First-principles data

With r²SCAN+U, we obtain for LaMoO3 (Pnma, No. 62) (temperature: 300, grain: 20) a share of the heat-carrying phonons' scattering that is by four-phonon collisions at 300 K by the Boltzmann equation in r2SCAN+U of 7.4 % and a free path beyond which half of the heat is carried at 300 K by the Boltzmann equation in r2SCAN+U of 49.7 nm. Calculations on Mg4VO5 (C2/m) (temperature: 300, grain: 50) with r²SCAN+U yield a share of the heat-carrying phonons' scattering that is by four-phonon collisions at 300 K by the Boltzmann equation in r2SCAN+U of 6.4 %, a free path beyond which half of the heat is carried at 300 K by the Boltzmann equation in r2SCAN+U of 47.3 nm and a share of the lattice thermal conductivity in r2SCAN+U at 300 K that is left in grains of 50 nm of 49.1 %. With r²SCAN+U, we obtain for CeCdV2O8 (I-4m2, No. 119) a share of the heat-carrying phonons' scattering that is by four-phonon collisions at 300 K by the Boltzmann equation in r2SCAN+U of 17.0 %. Calculations on AuVO4 (P-1, No. 2) with r²SCAN+U yield a share of the heat-carrying phonons' scattering that is by four-phonon collisions at 300 K by the Boltzmann equation in r2SCAN+U of 5.4 % and a share of the lattice thermal conductivity in r2SCAN+U at 300 K that is left in grains of 50 nm of 45.4 %. With r²SCAN+U, we obtain for In2MoO6 (P42/mnm, No. 136) a share of the heat-carrying phonons' scattering that is by four-phonon collisions at 300 K by the Boltzmann equation in r2SCAN+U of 7.4 %. Calculations on antipovite (Cu5O2(PO4)2) (temperature: 300) with r²SCAN+U yield a share of the heat-carrying phonons' scattering that is by four-phonon collisions at 300 K by the Boltzmann equation in r2SCAN+U of 27.0 % and a free path beyond which half of the heat is carried at 300 K by the Boltzmann equation in r2SCAN+U of 3.2 nm. With r²SCAN+U, we obtain for ZrWO4 (P2/c) (temperature: 300) a share of the heat-carrying phonons' scattering that is by four-phonon collisions at 300 K by the Boltzmann equation in r2SCAN+U of 3.0 %, a free path beyond which half of the heat is carried at 300 K by the Boltzmann equation in r2SCAN+U of 48.0 nm and a rise in the lattice thermal conductivity in r2SCAN+U at 300 K with one isotope of each element of 0.8 %. With r²SCAN+U, we obtain for NaNi2IO6 (R-3, No. 148) (temperature: 300) a share of the heat-carrying phonons' scattering that is by four-phonon collisions at 300 K by the Boltzmann equation in r2SCAN+U of 13.8 % and a free path beyond which half of the heat is carried at 300 K by the Boltzmann equation in r2SCAN+U of 31.1 nm.